First-principles data

Within BEEF-vdW (VASP, free layers: 2, layers: 4), oxygen on Rh(111) at +4% strain is found to have a O adsorption energy at 1/4 ML of -2.05 eV, a change in work function at 1/4 ML of 0.52 eV and a upright O vibration at 1/4 ML of 392 cm⁻¹.

O on Pt–Ir–Pt(111) was studied in r2SCAN (our DFT code, four layers), where its O adsorption energy at 1/4 ML equals -1.08 eV, its O adsorption energy from 1/4 to 1/2 ML equals -0.67 eV, its O adsorption energy from 1/2 to 1 ML equals 0.27 eV, its change in work function at 1/4 ML equals 0.32 eV and its upright O vibration at 1/4 ML equals 442 cm⁻¹.

O* on Au(111) was studied in HSE06 (VASP), where its O adsorption energy at 1/4 ML equals 0.421 eV and its change in work function at 1/4 ML equals 0.63 eV.

Within r2SCAN (our DFT code), oxygen on V(110) at -2% strain is found to have a O adsorption energy at 1/4 ML of -5.44 eV, a O adsorption energy from 1/4 to 1/2 ML of -4.71 eV, a O adsorption energy from 1/2 to 1 ML of -3.57 eV, a change in work function at 1/4 ML of -0.21 eV and a upright O vibration at 1/4 ML of 528 cm⁻¹.

Within PET-MAD (a learned potential), adsorbed oxygen on a single-layer Ni skin on Cu(111) (slab strained by +3%) is found to have a O adsorption energy at 1/4 ML of -4.06 eV, a O adsorption energy from 1/4 to 1/2 ML of -3.21 eV, a O adsorption energy from 1/2 to 1 ML of -1.62 eV and a upright O vibration at 1/4 ML of 472 cm⁻¹.

Within the mean of r2SCAN and BEEF-vdW, O-covered Ag(111) under a strain of +1% is found to have a O adsorption energy at 1/4 ML of -0.398 eV, a change in work function at 1/4 ML of 1.2 eV and an energy of swapping the top two layers under oxygen of 0.00 eV/atom.

Within the mean of r2SCAN and BEEF-vdW, O-covered Ir(111) under a strain of +2% is found to have a O adsorption energy at 1/4 ML of -1.75 eV, a O adsorption energy from 1/4 to 1/2 ML of -1.39 eV, a O adsorption energy from 1/2 to 1 ML of -0.652 eV, a change in work function at 1/4 ML of 0.13 eV, a upright O vibration at 1/4 ML of 457 cm⁻¹ and an energy of swapping the top two layers under oxygen of 0.00 eV/atom.

Within r2SCAN (our DFT code), oxygen on Zn(0001) at +6% strain is found to have a O adsorption energy at 1/4 ML of -2.40 eV, a O adsorption energy from 1/4 to 1/2 ML of -2.11 eV, a O adsorption energy from 1/2 to 1 ML of 0.0384 eV and a upright O vibration at 1/4 ML of 347 cm⁻¹.

Within r2SCAN (our DFT code, free layers: 2, k points: 12, layers: 4), oxygen on a monolayer of Be on Be on Ni(111) at -3% strain is found to have a O adsorption energy at 1/4 ML of -4.45 eV and a O adsorption energy from 1/4 to 1/2 ML of -4.87 eV.

Within PET-MAD (a learned potential), atomic oxygen on the Ti monolayer supported on W(110) is found to have a O adsorption energy at 1/4 ML of -6.49 eV, a O adsorption energy from 1/4 to 1/2 ML of -6.50 eV, a O adsorption energy from 1/2 to 1 ML of -5.79 eV and a upright O vibration at 1/4 ML of 496 cm⁻¹.

adsorbed oxygen on a single-layer Ni skin on Ag(111) (slab strained by -4%) was studied in PET-MAD (a learned potential), where its O adsorption energy at 1/4 ML equals -4.59 eV, its O adsorption energy from 1/4 to 1/2 ML equals -3.87 eV, its O adsorption energy from 1/2 to 1 ML equals -2.38 eV and its upright O vibration at 1/4 ML equals 353 cm⁻¹.

atomic oxygen on the Cd monolayer supported on Au(111) was studied in PET-MAD (a learned potential), where its O adsorption energy at 1/4 ML equals -2.16 eV, its O adsorption energy from 1/4 to 1/2 ML equals -1.96 eV, its O adsorption energy from 1/2 to 1 ML equals 0.492 eV and its upright O vibration at 1/4 ML equals 354 cm⁻¹.

Within the mean of r2SCAN and BEEF-vdW, atomic oxygen on the Pt monolayer supported on Au(111) is found to have a O adsorption energy at 1/4 ML of -1.51 eV, a O adsorption energy from 1/4 to 1/2 ML of -0.929 eV, a O adsorption energy from 1/2 to 1 ML of 0.363 eV, a change in work function at 1/4 ML of -0.08 eV, a upright O vibration at 1/4 ML of 387 cm⁻¹ and an energy of swapping the top two layers under oxygen of 0.39 eV/atom.

adsorbed oxygen on a single-layer Ti skin on Ru(0001) (slab strained by +4%) was studied in PET-MAD (a learned potential), where its O adsorption energy at 1/4 ML equals -6.83 eV, its O adsorption energy from 1/4 to 1/2 ML equals -6.70 eV, its O adsorption energy from 1/2 to 1 ML equals -6.12 eV and its upright O vibration at 1/4 ML equals 508 cm⁻¹.

O* on Nb(110) was studied in BEEF-vdW (Quantum ESPRESSO, free layers: 2, k points: 12, layers: 4), where its O adsorption energy at 1/4 ML equals -4.63 eV and its change in work function at 1/4 ML equals -0.01 eV.

oxygen on a monolayer of Al on Hf(0001) was studied in PET-MAD (a learned potential), where its O adsorption energy at 1/4 ML equals -5.61 eV, its O adsorption energy from 1/4 to 1/2 ML equals -5.76 eV, its O adsorption energy from 1/2 to 1 ML equals -5.99 eV and its upright O vibration at 1/4 ML equals 247 cm⁻¹.